Relaxed structures from a DFT study of these cases:
- W on Zn's site with added H near the interface of amorphous HfO2 on amorphous InGaZn4O7
- W on Zn's site near the interface of amorphous HfO2 on amorphous InGaZn4O7

They can include metastable forms and reference structures, such as a clean host or a free molecule. Learned potentials proposed many of the starting structures, and made any amorphous part.

A periodic cell (Ga11HHf40In11O157WZn43, charge +5), relaxed in r2SCAN:
264
Lattice="11 0 0 0 11 0 0 0 26.5684" pbc="T T T"
O 4.359 8.659 0.112
O 2.894 6.558 0.641
O 10.934 7.133 0.559
In 1.655 2.513 0.748
O 6.747 9.044 0.883
O 9.749 9.544 0.856
Zn 5.816 1.809 0.979
Zn 7.261 7.134 1.081
Zn 0.216 10.83 1.078
O 6.123 5.547 1.341
Zn 2.779 8.452 1.339
O 1.401 4.456 1.403
In 8.037 10.533 1.539
O 5.169 0.08 1.782
O 1.827 9.996 1.784
Zn 4.38 6.116 1.856
O 10.95 1.632 1.984
Zn 10.076 7.931 2.116
Zn 3.327 0.056 2.385
O 7.918 1.355 2.504
O 2.69 1.901 2.461
O 5.59 2.963 2.509
O 8.915 4.124 2.585
Zn 6.945 4.293 2.601
Zn 5.594 9.219 2.577
Ga 9.401 2.39 2.735
O 8.36 7.233 2.759
O 4.244 7.915 2.805
Zn 1.475 5.133 3.169
Zn 6.174 0.928 3.499
O 3.497 5.447 3.545
In 3.849 3.265 3.607
O 0.051 6.407 3.62
O 7.084 10.016 3.572
Zn 1.035 1.86 3.691
O 10.146 9.159 3.873
In 9 5.648 4.068
Zn 8.1 8.595 4.335
O 3.919 10.683 4.348
O 1.804 3.533 4.428
Ga 3.708 7.121 4.41
O 10.009 1.913 4.486
O 7.055 4.814 4.55
O 2.103 8.181 4.605
Zn 10.038 10.958 4.63
Ga 0.257 7.902 4.654
O 5.177 2.07 4.866
O 1.131 0.224 5.063
Ga 2.521 9.91 5.132
Zn 6.426 3.322 5.541
O 8.172 7.159 5.651
O 4.964 7.354 5.708
Zn 0.932 4.573 5.857
O 9.97 4.895 5.855
Zn 4.421 0.762 6.003
Zn 6.456 6.102 5.961
Zn 9.522 2.986 6.083
O 8.962 10.578 6.208
O 2.234 5.889 6.482
O 10.938 7.921 6.48
Ga 1.18 1.244 6.628
O 7.755 2.393 6.817
O 5.389 4.53 6.834
Zn 5.329 8.868 6.789
O 5.941 10.733 6.781
O 0.401 2.853 6.919
O 3.022 9.306 6.885
Ga 7.664 0.513 7.032
Zn 1.819 7.651 7.097
Zn 3.613 4.865 7.245
O 2.922 1.047 7.263
In 9.383 6.486 7.288
Zn 10.086 9.529 7.342
O 0.465 10.99 7.842
O 7.657 5.442 8.077
In 6.569 3.635 8.43
Ga 2.525 10.389 8.386
O 6.133 8.197 8.512
O 5.207 2.117 8.556
Zn 0.642 3.844 8.635
Zn 5.594 0.298 8.712
O 10.707 5.555 8.701
O 9.193 8.361 8.699
O 2.627 4.08 8.84
O 7.629 0.229 8.923
O 1.375 8.77 8.873
Zn 3.346 2.238 9.078
H 1.943 8.102 9.354
O 4.187 10.151 9.38
Ga 0.374 0.821 9.545
In 6.769 6.434 9.667
O 10.905 2.522 9.817
Zn 4.578 8.305 9.782
O 2.198 0.624 9.857
O 5.281 4.966 10.019
In 7.444 9.349 9.957
O 2.932 7.256 10.133
In 10.592 8.77 10.237
Ga 10.268 5.745 10.431
O 7.276 3.182 10.498
In 3.272 5.176 10.54
O 10.237 10.784 10.463
Zn 7.678 1.303 10.687
O 8.473 6.133 10.917
O 3.94 2.285 11.091
O 0.495 7.043 11.113
O 6.047 7.934 11.066
In 4.036 0.123 11.338
O 6.34 10.917 11.255
Zn 5.533 3.404 11.406
O 8.806 8.9 11.527
Zn 10.632 2.477 11.734
Zn 8.356 4.266 11.701
O 10.355 4.417 11.685
O 1.344 9.426 11.816
W 2.208 7.877 11.903
O 3.745 9.036 12.033
O 2.119 4.558 12.172
O 8.928 1.542 12.299
Zn 2.503 2.595 12.307
Zn 9.459 10.639 12.262
O 3.764 6.594 12.453
Zn 8.345 7.342 12.6
Ga 5.162 7.804 12.774
O 0.915 1.704 12.989
Zn 0.394 5.349 13.09
O 5.183 3.995 13.226
Zn 6.395 10.937 13.248
O 4.41 0.505 13.377
O 6.654 6.983 13.532
O 1.556 7.291 13.525
O 8.247 4.149 13.613
Zn 3.486 4.972 13.684
O 9.755 6.597 13.795
O 10.239 9.956 13.874
Zn 0.98 10.912 13.874
O 6.691 1.741 14.016
Ga 8.409 2.338 14.007
Zn 6.514 5.046 14.094
O 3.003 2.886 14.256
O 7.262 9.625 14.328
Zn 10.729 8.142 14.409
O 4.642 8.356 14.59
O 10.953 4.239 14.665
Hf 4.91 2.292 14.769
O 2.176 9.725 14.865
Zn 4.08 10.287 14.886
Hf 1.167 2.677 15.034
O 9.489 1.517 15.243
Hf 9.315 5.258 15.393
O 3.047 5.736 15.416
Hf 2.635 7.717 15.447
Hf 8.86 10.311 15.468
Hf 6.629 7.87 15.592
O 1.067 0.875 15.702
O 7.337 5.901 15.699
O 5.131 3.828 16.042
O 0.725 7.647 16.036
O 4.761 0.747 16.112
O 8.599 8.305 16.091
O 8.251 3.714 16.203
O 7.623 0.455 16.58
O 10.466 9.855 16.594
O 1.91 3.353 16.766
O 5.346 6.63 16.941
O 5.968 9.137 17.044
Hf 1.46 10.32 16.985
O 3.045 8.843 17.073
Hf 3.392 4.742 17.211
O 9.823 5.98 17.161
Hf 8.79 2.076 17.293
Hf 6.651 4.726 17.425
Hf 10.295 7.946 17.557
Hf 5.896 0.121 17.725
O 10.259 3.481 18.111
O 2.07 0.75 18.161
Hf 4.544 7.958 18.209
O 10.235 0.944 18.262
O 7.303 2.942 18.366
O 2.995 6.362 18.354
Hf 0.956 2.335 18.509
O 4.918 4.351 18.513
O 0.678 9.208 18.608
O 7.69 5.882 18.751
O 8.901 8.685 18.929
O 7.519 0.389 19.035
O 4.743 9.937 18.974
O 5.143 1.554 19.229
O 2.334 3.898 19.15
Hf 9.581 5.135 19.216
O 0.199 6.713 19.229
Hf 9.325 10.665 19.628
O 5.635 7.444 19.853
Hf 4.193 3.292 20.109
Hf 1.791 5.681 20.164
Hf 7.686 7.714 20.276
Hf 7.218 2.073 20.384
O 0.631 2.022 20.464
O 8.663 3.691 20.456
Hf 1.15 8.88 20.493
Hf 4.385 0.05 20.577
O 2.437 10.391 20.652
O 10.952 4.683 20.773
O 2.698 7.546 20.767
O 9.001 1.202 20.884
O 8.953 6.416 20.966
O 10.864 10.39 21.02
O 5.904 3.522 21.105
O 3.345 1.753 21.156
O 3.451 4.891 21.296
O 8.326 9.573 21.275
O 6.179 0.582 21.464
Hf 10.082 2.808 21.571
Hf 4.69 7.429 21.721
Hf 1.585 0.835 21.866
O 4.758 9.486 21.869
O 10.959 7.946 22.04
O 6.74 7.992 22.156
O 1.355 5.864 22.388
Hf 10.135 5.943 22.546
O 7.748 2.549 22.718
O 5.697 5.946 22.707
Hf 6.648 10.039 22.666
O 1.495 3.024 22.79
Hf 9.948 9.901 22.879
O 10.804 1.099 23.005
Hf 6.452 4.118 23.001
O 1.459 9.707 22.974
Hf 2.727 4.458 23.199
O 10.202 3.96 23.257
O 3.586 7.495 23.414
O 8.217 5.502 23.506
Hf 1.54 7.67 23.456
O 4.534 3.472 23.565
O 8.287 10.879 23.612
O 2.571 0.853 23.68
O 8.877 8.255 23.755
Hf 7.103 7.129 24.113
O 5.701 0.66 24.277
Hf 0.326 2.51 24.535
O 10.942 6.743 24.495
O 6.095 8.982 24.5
Hf 7.701 1.547 24.586
Hf 4.048 1.842 24.769
O 2.421 5.736 24.809
O 10.736 9.765 24.797
Hf 1.817 10.446 24.94
O 7.052 3.583 25.017
Zn 9.004 4.216 24.99
O 9.437 2.117 25.228
O 2.254 3.018 25.298
O 5.592 6.207 25.298
O 2.074 8.461 25.304
Hf 3.874 7.193 25.448
Hf 9.856 8.138 25.642
O 10.853 4.185 25.761
O 3.634 0.072 25.862
O 8.17 7.08 25.931
O 0.864 0.922 26.034
Hf 5.527 10.176 26.052
Zn 5.782 4.478 26.249
O 7.092 0.618 26.45
O 4.726 2.836 26.372
Hf 1.049 5.662 26.379

A periodic cell (Ga11HHf40In11O157WZn43, charge +4, net moment 1 μB), relaxed in r2SCAN:
264
Lattice="11 0 0 0 11 0 0 0 26.5684" pbc="T T T"
O 4.358 8.656 0.109
O 2.894 6.556 0.642
O 10.932 7.131 0.557
In 1.636 2.512 0.757
O 6.747 9.047 0.88
O 9.747 9.541 0.859
Zn 5.822 1.812 0.991
Zn 7.267 7.139 1.084
Zn 0.214 10.825 1.082
O 6.126 5.554 1.339
Zn 2.788 8.45 1.348
O 1.389 4.459 1.407
In 8.038 10.536 1.539
O 5.168 0.082 1.786
O 1.831 9.997 1.776
Zn 4.382 6.116 1.861
O 10.941 1.63 1.99
Zn 10.085 7.929 2.123
Zn 3.325 0.061 2.39
O 7.905 1.364 2.501
O 2.684 1.905 2.463
O 5.579 2.991 2.498
O 8.915 4.129 2.596
Zn 6.943 4.308 2.614
Zn 5.598 9.217 2.575
Ga 9.393 2.393 2.746
O 8.363 7.239 2.759
O 4.25 7.914 2.808
Zn 1.476 5.141 3.173
Zn 6.171 0.912 3.512
O 3.497 5.454 3.548
In 3.848 3.269 3.611
O 0.056 6.418 3.619
O 7.091 10.016 3.565
Zn 1.033 1.867 3.699
O 10.161 9.161 3.874
In 9.003 5.659 4.08
Zn 8.112 8.606 4.346
O 3.922 10.698 4.345
O 1.806 3.541 4.431
Ga 3.718 7.124 4.424
O 10.009 1.916 4.491
O 7.059 4.827 4.559
O 2.116 8.194 4.59
Zn 10.054 10.958 4.636
Ga 0.274 7.908 4.663
O 5.189 2.074 4.855
O 1.135 0.23 5.062
Ga 2.532 9.918 5.139
Zn 6.428 3.33 5.545
O 8.197 7.169 5.65
O 4.987 7.368 5.705
Zn 0.947 4.583 5.871
O 9.985 4.906 5.86
Zn 4.432 0.779 6.013
Zn 6.474 6.109 5.999
Zn 9.532 2.999 6.093
O 8.962 10.566 6.196
O 2.248 5.908 6.48
O 10.958 7.931 6.487
Ga 1.181 1.249 6.633
O 7.765 2.4 6.809
O 5.378 4.529 6.823
Zn 5.317 8.876 6.819
O 5.954 10.744 6.766
O 0.41 2.864 6.923
O 3.031 9.311 6.883
Ga 7.675 0.519 7.022
Zn 1.827 7.658 7.139
O 2.923 1.049 7.25
Zn 3.609 4.864 7.267
In 9.398 6.499 7.301
Zn 10.093 9.539 7.35
O 0.454 -0.001 7.837
O 7.635 5.469 8.027
In 6.562 3.649 8.432
Ga 2.547 10.399 8.392
O 5.202 2.128 8.514
O 6.137 8.223 8.52
Zn 5.621 0.32 8.706
Zn 0.645 3.847 8.656
O 10.702 5.555 8.72
O 9.214 8.366 8.699
O 7.651 0.238 8.913
O 2.628 4.089 8.851
O 1.408 8.781 8.896
Zn 3.356 2.248 9.092
H 1.993 8.117 9.389
O 4.212 10.188 9.355
Ga 0.375 0.826 9.545
In 6.762 6.443 9.649
O 2.199 0.646 9.84
O 10.875 2.521 9.81
Zn 4.598 8.352 9.855
O 5.295 4.952 9.998
In 7.463 9.353 9.954
O 2.96 7.288 10.128
In 10.615 8.76 10.25
O 7.284 3.181 10.49
In 3.286 5.232 10.54
Ga 10.267 5.757 10.457
O 10.271 10.773 10.48
Zn 7.7 1.309 10.684
O 8.458 6.117 10.904
O 3.971 2.261 11.088
O 6.123 7.918 11.073
O 0.425 7.056 11.18
In 4.071 0.12 11.345
O 6.372 10.926 11.256
Zn 5.537 3.415 11.402
O 8.815 8.908 11.527
Zn 10.646 2.494 11.737
Zn 8.361 4.268 11.703
O 10.362 4.424 11.709
W 2.211 7.93 11.929
O 1.413 9.518 11.945
O 3.872 9.072 11.968
O 2.143 4.539 12.146
O 8.941 1.542 12.299
Zn 2.522 2.595 12.292
Zn 9.461 10.636 12.268
O 3.757 6.606 12.457
Zn 8.305 7.349 12.576
Ga 5.155 7.826 12.761
O 0.928 1.704 12.973
Zn 0.425 5.401 13.088
O 5.186 3.986 13.228
Zn 6.404 10.935 13.248
O 4.424 0.524 13.394
O 6.626 6.986 13.54
O 1.463 7.202 13.543
O 8.238 4.142 13.614
Zn 3.48 4.971 13.668
O 9.656 6.61 13.827
Zn 1.01 10.878 13.791
O 10.235 9.954 13.887
O 6.699 1.733 14.029
Ga 8.412 2.334 13.998
Zn 6.508 5.054 14.086
O 3.001 2.883 14.255
O 7.254 9.618 14.334
Zn 10.732 8.116 14.354
O 10.957 4.243 14.649
O 4.638 8.354 14.604
Hf 4.908 2.285 14.763
O 2.187 9.733 14.846
Zn 4.091 10.282 14.881
Hf 1.157 2.66 15.014
O 9.486 1.53 15.249
Hf 9.312 5.25 15.374
O 3.051 5.727 15.42
Hf 2.621 7.704 15.353
Hf 8.858 10.303 15.47
Hf 6.624 7.864 15.59
O 1.059 0.856 15.673
O 7.329 5.899 15.699
O 5.118 3.822 16.048
O 0.716 7.696 16.033
O 4.76 0.747 16.119
O 8.577 8.321 16.124
O 8.229 3.721 16.21
O 7.623 0.45 16.593
O 10.442 9.878 16.627
O 1.902 3.333 16.76
Hf 1.454 10.286 16.938
O 5.351 6.609 16.96
O 3.032 8.794 17.034
O 5.951 9.128 17.046
O 9.82 5.979 17.148
Hf 3.384 4.723 17.202
Hf 8.783 2.082 17.28
Hf 6.64 4.726 17.416
Hf 10.289 7.943 17.539
Hf 5.887 0.104 17.72
O 2.042 0.718 18.138
O 10.26 3.482 18.102
Hf 4.515 7.947 18.19
O 10.208 0.956 18.282
O 7.292 2.923 18.366
O 2.989 6.329 18.381
Hf 0.948 2.311 18.496
O 4.91 4.334 18.514
O 0.691 9.183 18.594
O 7.688 5.877 18.754
O 8.905 8.672 18.944
O 4.71 9.928 18.965
O 7.488 0.352 19.057
O 5.13 1.542 19.232
O 2.324 3.871 19.153
Hf 9.581 5.129 19.203
O 0.192 6.695 19.228
Hf 9.308 10.656 19.622
O 5.622 7.444 19.847
Hf 4.186 3.279 20.103
Hf 1.793 5.673 20.146
Hf 7.677 7.696 20.265
Hf 7.207 2.062 20.375
O 8.655 3.68 20.448
O 0.626 2.014 20.464
Hf 1.139 8.872 20.477
Hf 4.376 0.037 20.573
O 2.427 10.381 20.654
O 10.942 4.674 20.774
O 2.686 7.542 20.77
O 8.986 1.189 20.889
O 8.946 6.405 20.966
O 10.854 10.38 21.014
O 5.896 3.508 21.106
O 3.338 1.74 21.159
O 3.45 4.889 21.29
O 8.32 9.564 21.284
O 6.166 0.575 21.47
Hf 10.071 2.797 21.562
Hf 4.685 7.419 21.71
Hf 1.579 0.826 21.863
O 4.753 9.474 21.867
O 10.949 7.941 22.038
O 6.733 7.98 22.152
O 1.35 5.86 22.386
Hf 10.139 5.93 22.53
O 7.746 2.545 22.721
O 5.692 5.936 22.702
Hf 6.648 10.029 22.659
O 1.505 3.025 22.799
Hf 9.94 9.895 22.873
O 10.8 1.096 23.002
Hf 6.447 4.11 22.999
O 1.449 9.706 22.978
Hf 2.731 4.463 23.189
O 10.2 3.947 23.252
O 3.581 7.482 23.409
Hf 1.535 7.668 23.447
O 8.216 5.497 23.502
O 4.53 3.467 23.568
O 8.28 10.876 23.613
O 2.557 0.85 23.687
O 8.868 8.256 23.758
Hf 7.099 7.122 24.107
O 5.694 0.659 24.287
Hf 0.326 2.506 24.531
O 10.941 6.741 24.492
O 6.091 8.978 24.497
Hf 7.697 1.543 24.585
Hf 4.038 1.841 24.775
O 2.422 5.726 24.811
O 10.728 9.761 24.798
Hf 1.808 10.442 24.943
O 7.053 3.583 25.017
Zn 9.003 4.212 24.98
O 9.435 2.113 25.225
O 2.249 3.006 25.317
O 5.587 6.202 25.294
O 2.072 8.456 25.298
Hf 3.871 7.19 25.445
Hf 9.852 8.132 25.638
O 10.852 4.182 25.757
O 3.628 0.067 25.863
O 8.166 7.074 25.928
O 0.853 0.915 26.038
Hf 5.526 10.176 26.048
Zn 5.786 4.477 26.253
O 4.736 2.831 26.369
Hf 1.047 5.66 26.377
O 7.092 0.616 26.451

A periodic cell (Ga11HHf40In11O157WZn43, charge +5), relaxed in r2SCAN:
264
Lattice="11 0 0 0 11 0 0 0 26.5684" pbc="T T T"
O 4.344 8.642 0.21
O 10.983 7.113 0.52
O 2.937 6.484 0.697
In 1.587 2.457 0.851
O 6.756 8.924 0.936
O 9.74 9.474 0.856
Zn 0.205 10.742 1.028
Zn 7.309 7.065 1.064
O 6.169 5.489 1.343
Zn 5.986 1.8 1.451
O 1.356 4.414 1.464
Zn 2.803 8.334 1.469
In 8.007 10.467 1.548
O 5.239 10.992 1.522
O 1.816 9.904 1.74
Zn 4.423 5.99 1.941
O 10.964 1.525 1.986
Zn 3.382 0.011 2.06
Zn 10.172 7.902 2.094
O 7.886 1.396 2.273
O 2.716 1.793 2.473
O 9.005 4.092 2.543
Zn 5.511 9.144 2.506
Ga 9.394 2.328 2.647
Zn 7.032 4.349 2.644
O 8.471 7.152 2.72
O 5.626 3.079 2.86
O 4.255 7.741 2.917
Zn 1.569 5.091 3.213
O 3.55 5.32 3.611
O 0.22 6.472 3.554
O 7.14 9.911 3.574
Zn 1.049 1.723 3.708
In 3.794 3.109 3.749
O 10.274 9.149 3.857
O 4.145 10.408 3.87
In 9.181 5.603 4.018
Zn 8.165 8.469 4.245
Zn 5.888 0.176 4.375
O 10.016 1.813 4.407
O 1.772 3.416 4.417
Zn 10.057 10.907 4.548
O 7.266 4.742 4.611
Ga 3.781 6.954 4.574
Ga 0.467 7.949 4.594
O 2.295 8.253 4.921
O 4.968 1.851 5.1
Ga 2.887 10.031 5.069
O 1.406 0.246 5.154
Zn 6.353 3.193 5.234
O 8.349 7.12 5.587
O 10.154 4.822 5.78
Zn 1.103 4.436 5.913
O 5.094 7.258 5.852
Zn 9.598 2.945 5.977
Zn 6.63 6.001 6.005
O 2.474 5.819 6.179
O 9.24 10.614 6.283
O 0.079 7.765 6.399
O 6.273 10.71 6.405
O 7.836 2.334 6.616
Zn 4.651 0.941 6.747
O 3.721 9.922 6.744
Ga 1.184 1.154 6.754
O 5.483 4.339 6.765
Zn 5.584 8.884 6.811
Ga 7.83 0.504 6.977
O 0.384 2.756 6.984
Zn 1.946 7.428 6.988
In 9.52 6.36 7.183
Zn 10.337 9.383 7.159
Zn 3.874 5.176 7.322
O 2.799 1.13 7.699
O 7.635 5.56 7.897
O 0.583 10.788 7.946
In 6.811 3.52 8.189
O 5.361 1.895 8.386
Ga 2.787 10.318 8.371
O 6.577 8.388 8.504
O 2.177 8.498 8.531
O 2.689 4.097 8.649
Zn 0.7 3.752 8.723
O 10.721 5.434 8.688
O 9.831 8.162 8.696
O 7.806 0.17 8.876
Zn 3.547 2.397 8.923
O 4.338 6.34 8.994
Zn 5.867 0.238 9.248
In 6.47 6.456 9.403
In 8.234 9.196 9.504
O 4.341 10.127 9.501
Zn 4.048 8.158 9.613
Ga 0.403 0.569 9.667
O 8.146 3.113 9.715
In 0.599 8.74 9.868
O 0.35 2.301 9.969
O 1.97 10.729 10.237
In 3.756 4.78 10.342
Ga 10.008 5.871 10.287
O 5.844 4.435 10.389
O 10.263 10.298 10.428
Zn 7.896 1.419 10.469
O 8.236 6.348 10.77
O 3.586 2.507 10.933
O 5.501 7.757 11.039
H 6.079 8.542 11.035
O 0.194 7.098 11.129
O 2.585 8.14 11.094
O 6.02 0.906 11.211
Zn 7.86 4.322 11.168
In 3.778 0.132 11.379
O 10.124 4.43 11.425
O 1.979 5.048 11.516
O 7.836 9.273 11.562
Zn 10.482 2.543 11.665
Zn 5.494 2.772 11.679
W 1.911 6.795 12.054
Zn 9.313 10.445 12.146
O 8.886 1.394 12.157
Zn 2.394 2.504 12.467
Zn 7.992 7.534 12.495
O 3.667 6.485 12.738
O 4.687 9.768 12.672
Ga 4.861 7.943 12.945
Zn 6.411 10.751 12.95
O 0.652 1.984 13.133
O 8.03 4.003 13.138
O 5.134 3.927 13.238
Zn 9.872 4.998 13.164
O 3.614 1.07 13.317
O 6.378 7.061 13.536
O 1.303 7.419 13.616
Ga 8.162 2.228 13.744
O 9.297 6.747 13.777
O 10.08 9.994 13.822
O 6.423 1.617 13.87
Zn 6.556 5.083 13.905
Zn 0.612 0.218 14.141
O 2.726 3.369 14.247
Zn 3.775 5.054 14.213
Zn 10.497 8.172 14.364
O 7.116 9.61 14.377
Zn 3.881 10.389 14.623
Hf 4.673 2.29 14.703
O 4.327 8.343 14.807
O 10.601 4.551 14.87
O 1.934 9.953 14.976
O 9.208 1.551 15.079
Hf 0.945 3.066 15.114
Hf 8.685 10.278 15.485
O 7.134 5.92 15.626
O 2.877 5.988 15.629
Hf 2.324 7.921 15.556
Hf 6.423 7.887 15.62
O 0.832 1.237 15.822
Hf 9.187 5.788 15.788
O 4.849 3.922 15.95
O 4.648 0.738 16
O 0.357 7.511 15.996
O 8.507 8.163 16.052
O 8.275 3.989 16.233
O 10.386 9.906 16.52
O 7.564 0.47 16.611
O 1.704 3.628 16.851
O 5.243 6.657 17.014
Hf 8.751 2.201 17.129
O 5.861 9.184 17.064
Hf 1.283 10.649 17.1
Hf 3.254 4.888 17.338
O 2.652 8.914 17.26
Hf 6.482 4.703 17.356
O 9.771 6.17 17.615
Hf 5.811 0.174 17.721
Hf 10.358 8.127 17.748
O 10.099 3.574 18.125
O 1.994 1.059 18.217
O 10.112 1.072 18.212
O 7.172 2.828 18.205
Hf 4.422 8.049 18.243
O 4.804 4.284 18.486
O 2.996 6.471 18.544
Hf 0.803 2.569 18.644
O 7.428 5.755 18.716
O 0.337 9.718 18.749
O 8.773 8.739 18.875
O 4.572 10.025 18.934
O 7.365 0.224 19.078
O 5.078 1.577 19.248
O 2.234 4.039 19.252
Hf 9.25 5.074 19.35
O 0.5 7.284 19.358
Hf 9.324 10.691 19.591
O 5.56 7.582 19.849
Hf 4.126 3.359 20.16
Hf 7.073 1.975 20.293
Hf 1.736 5.849 20.27
Hf 7.593 7.884 20.334
O 8.479 3.619 20.461
Hf 1.062 8.966 20.544
Hf 4.289 0.079 20.595
O 0.465 2.168 20.581
O 2.339 10.53 20.614
O 10.83 4.944 20.688
O 8.857 1.161 20.844
O 8.824 6.495 20.927
O 2.637 7.682 20.977
O 5.852 3.466 21.131
O 10.772 10.468 21.119
O 3.278 1.827 21.166
O 3.521 5.067 21.286
O 8.29 9.58 21.275
O 6.074 0.624 21.514
Hf 9.807 2.726 21.736
Hf 4.654 7.414 21.746
Hf 1.528 0.931 21.896
O 4.657 9.516 21.888
O 10.905 7.991 22.061
O 6.651 8.06 22.206
O 1.344 5.881 22.401
Hf 10.108 6.008 22.54
O 5.743 5.921 22.686
O 7.85 2.56 22.752
Hf 6.492 10.107 22.78
O 1.647 3.136 22.943
O 1.499 9.734 22.943
Hf 9.854 9.886 22.905
O 10.767 1.21 23.031
Hf 6.49 4.092 23.008
O 10.252 4.019 23.232
Hf 2.852 4.591 23.214
O 3.604 7.345 23.449
Hf 1.567 7.712 23.421
O 8.222 5.502 23.46
O 8.233 10.902 23.582
O 2.519 0.921 23.721
O 4.579 3.489 23.664
O 8.836 8.234 23.757
Hf 7.062 7.108 24.121
O 5.676 0.61 24.29
O 10.963 6.761 24.453
O 6.01 8.912 24.547
Hf 0.424 2.534 24.582
Hf 7.729 1.517 24.712
O 10.732 9.729 24.772
Hf 4.053 1.879 24.907
O 2.455 5.688 24.884
Hf 1.819 10.45 24.928
O 7.117 3.581 25.004
Zn 9.052 4.222 24.956
O 9.486 2.139 25.21
O 5.586 6.15 25.317
O 2.132 8.46 25.256
O 2.341 2.961 25.525
Hf 3.893 7.191 25.515
Hf 9.859 8.094 25.629
O 10.898 4.174 25.756
O 3.596 0.058 25.869
O 8.199 6.988 25.901
O 0.834 0.887 26.029
Hf 5.517 10.193 26.111
O 7.268 0.365 26.325
Zn 5.85 4.403 26.27
Hf 1.099 5.615 26.432
O 5.033 2.628 26.493
